Task: estimate the DFT-PBE result for the (110) facet of L10 CoPt (t$_{film}$ = 11.4 Å).
Answer: mean distance to the nearest neighbour 2.598 Å, distance between the film's outermost nuclei 9.495 Å and shortest distance between two atoms 2.559 Å

Q: What does DFT-r2SCAN give for the (100) facet of ordered Mg$_{0.6}$Zn$_{0.4}$O in C2/m (t$_{film}$ = 4.3 Å)?
A: The mean distance to the nearest neighbour is 1.880 Å, the distance between the film's outermost nuclei is 2.913 Å and the shortest distance between two atoms is 1.851 Å.

Task: estimate the DFT-PBE result for the (100) facet of HfSiTe in P4/nmm (t$_{film}$ = 3.7 Å).
Answer: mean distance to the nearest neighbour 2.723 Å, distance between the film's outermost nuclei 3.350 Å and shortest distance between two atoms 2.366 Å

Task: estimate the DFT-PBEsol result for the (001) facet of FeNi in C2/m (t$_{film}$ = 12.8 Å).
Answer: mean distance to the nearest neighbour 2.393 Å, distance between the film's outermost nuclei 11.40 Å and shortest distance between two atoms 2.368 Å

Task: estimate the PBE+D3(BJ) result for a sheet of massicot (OPb) (1L).
Answer: mean distance to the nearest neighbour 2.248 Å, height between the outermost atoms 2.725 Å, lattice constant a 4.785 Å and lattice constant b 5.617 Å

Task: estimate the DFT-PBE result for the (001) facet of CoSSb in P2$_1$3 (t$_{film}$ = 8.8 Å).
Answer: mean distance to the nearest neighbour 2.297 Å, distance between the film's outermost nuclei 7.373 Å and shortest distance between two atoms 2.170 Å

Task: estimate the DFT-PBE result for the (11-20) facet of Ag$_2$Cl$_5$Na$_3$ in R-3m (t$_{film}$ = 4.0 Å).
Answer: mean distance to the nearest neighbour 2.615 Å, distance between the film's outermost nuclei 2.373 Å and shortest distance between two atoms 2.576 Å

Q: What does DFT-PBEsol give for the (11-20) facet of MoN$_2$V in P-6m2 (t$_{film}$ = 5.7 Å)?
A: The mean distance to the nearest neighbour is 1.978 Å, the distance between the film's outermost nuclei is 4.232 Å and the shortest distance between two atoms is 1.899 Å.

Task: estimate the DFT (LDA) result for the (010) facet of AuNiSn$_8$ in C222 (t$_{film}$ = 11.4 Å).
Answer: mean distance to the nearest neighbour 2.657 Å, distance between the film's outermost nuclei 8.425 Å and shortest distance between two atoms 2.576 Å

Q: What does DFT-PBE give for the (110) facet of AgCuNiSn in F-43m (t$_{film}$ = 4.4 Å)?
A: The mean distance to the nearest neighbour is 2.616 Å, the distance between the film's outermost nuclei is 2.926 Å and the shortest distance between two atoms is 2.584 Å.

Q: What does DFT-PBE give for the (001) facet of cubic S$_2$Ti in Fd-3m (t$_{film}$ = 12.0 Å)?
A: The mean distance to the nearest neighbour is 2.370 Å, the distance between the film's outermost nuclei is 10.23 Å and the shortest distance between two atoms is 2.298 Å.

Q: What does DFT-PBE give for the (100) surface of InGaP2 in Pmn21 (8.1 Å film)?
A: The mean distance to the nearest neighbour is 2.401 Å, the distance between the film's outermost nuclei is 6.716 Å and the shortest distance between two atoms is 2.325 Å.

Q: What does DFT-PBE give for the (001) surface of B20 MnSi in P213 (6.8 Å film)?
A: The mean distance to the nearest neighbour is 2.349 Å, the distance between the film's outermost nuclei is 5.344 Å and the shortest distance between two atoms is 2.328 Å.

Q: What does PBE+D3(BJ) give for a sheet of HfSe$_4$V in P2/m (1L)?
A: The mean distance to the nearest neighbour is 2.559 Å, the height between the outermost atoms is 3.252 Å, the lattice constant a is 3.537 Å and the lattice constant b is 6.142 Å.

Q: What does PBE+D3(BJ) give for a sheet of Nb$_2$O$_5$ in P2$_1$/m (2 ML)?
A: The mean distance to the nearest neighbour is 1.841 Å, the height between the outermost atoms is 14.71 Å and the mean spacing of the layers is 7.106 Å.

Q: What does rev-vdW-DF2 give for a sheet of BrGeI in P3m1 (1L)?
A: The mean distance to the nearest neighbour is 2.899 Å, the height between the outermost atoms is 3.384 Å and the lattice constant a is 4.129 Å.

Q: What does DFT-PBEsol give for the (100) facet of C38-type AlGeMn (t$_{film}$ = 9.6 Å)?
A: The mean distance to the nearest neighbour is 2.477 Å, the distance between the film's outermost nuclei is 8.021 Å and the shortest distance between two atoms is 2.435 Å.

Task: estimate the DFT-PBE result for the (11-20) facet of Al$_3$Ni in R-3m (t$_{film}$ = 8.6 Å).
Answer: mean distance to the nearest neighbour 2.494 Å, distance between the film's outermost nuclei 7.127 Å and shortest distance between two atoms 2.328 Å

Q: What does DFT-PBE give for the (001) surface of Ca2InN in Cmcm (10.0 Å film)?
A: The mean distance to the nearest neighbour is 2.511 Å, the distance between the film's outermost nuclei is 7.849 Å and the shortest distance between two atoms is 2.342 Å.

Q: What does PBE+D3(BJ) give for a sheet of 4H-S$_2$Sn (2 ML)?
A: The mean distance to the nearest neighbour is 2.584 Å, the height between the outermost atoms is 8.819 Å and the mean spacing of the layers is 5.854 Å.

Task: estimate the DFT-PBEsol result for the (110) facet of Fe$_2$NiSi in F-43m (t$_{film}$ = 3.9 Å).
Answer: mean distance to the nearest neighbour 2.364 Å, distance between the film's outermost nuclei 2.186 Å and shortest distance between two atoms 2.361 Å

Task: estimate the DFT-r2SCAN result for the (100) facet of MgTe$_3$Zn$_2$ in Imm2 (t$_{film}$ = 10.9 Å).
Answer: mean distance to the nearest neighbour 2.638 Å, distance between the film's outermost nuclei 9.287 Å and shortest distance between two atoms 2.578 Å

Q: What does DFT-r2SCAN give for the (110) facet of GaMgNi$_2$ in Fm-3m (t$_{film}$ = 6.2 Å)?
A: The mean distance to the nearest neighbour is 2.458 Å, the distance between the film's outermost nuclei is 4.818 Å and the shortest distance between two atoms is 2.373 Å.

Q: What does r2SCAN+rVV10 give for a sheet of alpha-SnSe in Pnma (2 layers)?
A: The mean distance to the nearest neighbour is 2.723 Å, the height between the outermost atoms is 8.735 Å and the mean spacing of the layers is 5.771 Å.

Q: What does DFT-PBEsol give for the (100) surface of PtPdGe2 in Pmn21 (9.1 Å film)?
A: The mean distance to the nearest neighbour is 2.459 Å, the distance between the film's outermost nuclei is 7.373 Å and the shortest distance between two atoms is 2.417 Å.

Task: estimate the DFT-PBE result for the (001) facet of CoPd in Fd-3m (t$_{film}$ = 7.5 Å).
Answer: mean distance to the nearest neighbour 2.476 Å, distance between the film's outermost nuclei 5.818 Å and shortest distance between two atoms 2.276 Å

Q: What does DFT-PBE give for the (110) surface of zinc-blende GaBi in F-43m (4.6 Å film)?
A: The mean distance to the nearest neighbour is 2.753 Å, the distance between the film's outermost nuclei is 2.911 Å and the shortest distance between two atoms is 2.753 Å.

Q: What does DFT-PBEsol give for the (110) facet of ordered PbS$_{0.5}$Se$_{0.5}$ in P4/mmm (t$_{film}$ = 12.0 Å)?
A: The mean distance to the nearest neighbour is 2.805 Å, the distance between the film's outermost nuclei is 9.069 Å and the shortest distance between two atoms is 2.721 Å.

Task: estimate the DFT-PBE result for the (11-20) facet of C$_2$HfNb in R-3m (t$_{film}$ = 9.7 Å).
Answer: mean distance to the nearest neighbour 2.176 Å, distance between the film's outermost nuclei 7.975 Å and shortest distance between two atoms 2.085 Å

Q: What does DFT-PBEsol give for the (010) facet of HfPtSi in Pnma (t$_{film}$ = 7.7 Å)?
A: The mean distance to the nearest neighbour is 2.505 Å, the distance between the film's outermost nuclei is 6.216 Å and the shortest distance between two atoms is 2.358 Å.

Task: estimate the DFT-PBEsol result for the (0001) facet of ilmenite-type MgO$_3$Sn in R-3 (t$_{film}$ = 18.8 Å).
Answer: mean distance to the nearest neighbour 2.020 Å, distance between the film's outermost nuclei 16.98 Å and shortest distance between two atoms 1.901 Å

Q: What does DFT-PBE give for the (11-20) facet of Be$_2$NbSi$_2$Y in P-3m1 (t$_{film}$ = 7.5 Å)?
A: The mean distance to the nearest neighbour is 2.368 Å, the distance between the film's outermost nuclei is 5.917 Å and the shortest distance between two atoms is 2.173 Å.